DFT results

r²SCAN+rVV10 with the gap of HSE06, with independent particles predicts that tetragonal Ga$_3$Os [P4$_2$/mnm, no. 136] has a highest principal long-wave refractive index of 3.79 and an energy of the single oscillator that stands for its dispersion of 3.5 eV.

r²SCAN+rVV10 gives Li2ZnSnSe4 [Pc] a bulk modulus of 37 GPa.

HSE06 gives monoclinic Ba$_2$GeP$_2$ [P2$_1$/c, no. 14] a calculated least direct gap of 1.18 eV.

r²SCAN+rVV10 predicts that orthorhombic In$_4$MgNi [Cmcm, no. 63] has a redness a* less yellowness b* of -1.7.

HSE06 predicts that hexagonal Ba$_3$C$_3$N$_3$Rh [P6$_3$/m, no. 176] has a calculated least direct gap of 1.55 eV.

HSEsol gives monoclinic Cd$_2$Mg$_2$S$_3$Te [C2, no. 5] a net magnetic moment of 0.00 μB/atom.

r²SCAN+rVV10 gives monoclinic Bi$_4$S$_3$Te$_3$(40$\bar{1}$) [Cm, no. 8] a surface energy of 0.35 J/m2.

r2SCAN predicts that hexagonal AsC$_2$Ti$_3$(10$\bar{1}$0) [P6$_3$/mmc, no. 194] has a surface energy of 1.78 J/m2.

r²SCAN+rVV10 predicts that rhombohedral Au$_4$K$_2$Sr [R$\bar{3}$m, no. 166] has a formation energy of -0.44 eV/atom.

r²SCAN+rVV10 gives cubic I$_6$K$_4$Mg [Im$\bar{3}$m, no. 229] a volume of 44.0 Å³/atom.

HSE06 with independent particles, at long wavelengths gives double perovskite Ba$_2$MgMoO$_6$ (wavelength: 193) a long-wave refractive index by independent particles on HSE06's bands of 2.15 and a long-wave birefringence by independent particles on HSE06's bands of 0.000.

HSE06 gives orthorhombic Bi$_2$O$_5$Ti [Cmc2$_1$, no. 36] a lattice thermal conductivity in its best direction at 300 K by the Boltzmann equation in HSE06 of 1.88 W/(m K).

r2SCAN predicts that Li2CaSiO4 [I-42m] has a lattice thermal conductivity in its best direction at 300 K by the Boltzmann equation in r2SCAN of 8.98 W/(m K).

r²SCAN+rVV10 predicts that monoclinic NbO$_4$Zr(010) [C2/m, no. 12] has an ionization energy of 3.75 eV.

PBEsol gives ZrNbB4 [P6/mmm] a logarithmic mean energy of the phonons that couple of 41.6 meV, a London penetration depth without defects of 33 nm, a coherence length without defects of 6995 nm and a product of λ and the phonons' mean square energy of 977 meV².

rev-vdW-DF2 gives monoclinic rubidium carbodiimide (Rb$_2$CN$_2$) [C2/m, no. 12] a density of 3.44 g/cm³ and an energy above competing phases of -266 meV/atom.

r2SCAN gives cubic HgNa$_{12}$ [Im$\bar{3}$, no. 204] a density of 1.75 g/cm³, an energy above competing phases of 18 meV/atom, a cohesive energy of 1.06 eV/atom and a states at Fermi level of 0.45 per eV per atom.

r²SCAN+rVV10 gives Ca3Ni2Sn7 [Cmmm] a volume of 23.8 Å³/atom.

Boltzmann equation in r²SCAN gives monoclinic O$_3$SnTa [C2, no. 5] (remark: without scattering by electrons) a ratio of the best direction's lattice thermal conductivity to the worst's at 300 K by the Boltzmann equation in r2SCAN of 1.82, a lattice thermal conductivity in its worst direction at 300 K by the Boltzmann equation in r2SCAN of 2.17 W/(m K) and a mean lattice thermal conductivity in r2SCAN at 300 K of 3.3 W/(m K).

optB86b-vdW gives rhombohedral C$_3$NY$_8$ [R$\bar{3}$m, no. 166] a volume of 21.9 Å³/atom.

r2SCAN gives TiNi3Al2 [P-3m1] a density of 6.28 g/cm³, an energy above competing phases of 9 meV/atom, a cohesive energy of 4.94 eV/atom and a states at Fermi level of 0.30 per eV per atom.

r2SCAN gives hexagonal RhSnTh(21$\bar{3}$1) [P$\bar{6}$2m, no. 189] a surface energy of 1.32 J/m2.

r2SCAN predicts that hexagonal AgZn$_3$ [P6$_3$/mmc, no. 194] has a net magnetic moment of 0.00 μB/atom.

HSEsol, of the electrons alone, at long wavelengths predicts that monoclinic As$_3$Mg$_2$PSi$_2$ [C2, no. 5] has a birefringence of 0.052 and a refractive index of 2.882.